DD-PBE0 on HSE06 geometries predicts that a scandium–silicon defect pair (Sc_Hf–Si_Hf) in monoclinic hafnium oxide (charge -2, spin 1/2, about C1 symmetry, nucleus: Sc with 7 O at 2.05 to 2.31 Å, part of the defect, 2.88 Å from the atom with the most spin) has a spin-up minus spin-down electron count in the atom's Voronoi cell of 0.002 electrons.
hybrid DFT (HSE06) gives Co on Si's site in Si2N2O (Cmc21) (charge -2, spin 3/2, about C1 symmetry, nucleus: Co with 1 O at 1.87 Å and 3 N at 1.95 to 1.96 Å, part of the defect and with the most spin) a spin-up minus spin-down electron count in the atom's Voronoi cell of 2.666 electrons, a s-projected spin magnetization within the atom's PAW sphere of 0.010 electrons, a local p-channel spin population (PAW-sphere projection) of 0.066 electrons and a Nd↑ − Nd↓ in the atom's PAW sphere of 2.542 electrons.
DD-PBE0 on HSE06 geometries predicts that a gold–antimony defect pair (Au_Si–Sb_Si) in silicon (charge -1, spin 1/2, about Cs symmetry, nucleus: Si with 3 Si at 2.32 to 2.37 Å and 1 Au at 2.37 Å, 2.37 Å from the atom with the most spin, mean of 2 alike) has a spin-up minus spin-down electron count in the atom's Voronoi cell of 0.171 electrons.
PBEsol on HSE06 geometries predicts that Ru on Ti's site in rutile TiO2 (P42/mnm) (charge +2, spin 1, about C2 symmetry, nucleus: Ru with 6 O at 1.80 to 2.07 Å, part of the defect and with the most spin) has a spin-up minus spin-down electron count in the atom's Voronoi cell of 1.162 electrons.
hybrid DFT (HSE06) gives substitutional rhenium on the aluminum site in corundum (alumina) (charge +1, spin 3/2, about C3 symmetry, nucleus: Al with 6 O at 1.85 to 1.98 Å, 3.53 Å from the atom with the most spin, mean of 3 alike) a spin-up minus spin-down electron count in the atom's Voronoi cell of 0.004 electrons, a s-projected spin magnetization within the atom's PAW sphere of 0.001 electrons, a local p-channel spin population (PAW-sphere projection) of 0.002 electrons and a Nd↑ − Nd↓ in the atom's PAW sphere of 0.001 electrons.
DD-PBE0 on HSE06 geometries predicts that a nitrogen–tungsten defect pair (N_O–W_Hf) in HZO (Pc, No. 7) (polar orthorhombic phase, Hf and Zr in alternate (001) planes, charge -1, spin 1, on the O site with 2 Hf and 2 Zr at a mean 2.19 Å, about C1 symmetry, nucleus: W with 1 N at 2.05 Å and 6 O at 2.06 to 2.30 Å, part of the defect and with the most spin) has a spin-up minus spin-down electron count in the atom's Voronoi cell of 1.478 electrons.
PBEsol on HSE06 geometries predicts that Ti on Hf's site next to a vacancy of O in HfSiO4 (I41/amd) (charge -1, spin 1/2, about Cs symmetry, nucleus: Hf with 7 O at 2.09 to 2.27 Å, 3.63 Å from the atom with the most spin) has a spin-up minus spin-down electron count in the atom's Voronoi cell of -0.002 electrons.
PBEsol on HSE06 geometries gives a vanadium interstitial defect in germanium (at the measured lattice, charge +2, spin 3/2, about Td symmetry, nucleus: V with 10 Ge at 2.58 to 2.86 Å, part of the defect and with the most spin) a spin-up minus spin-down electron count in the atom's Voronoi cell of 2.311 electrons.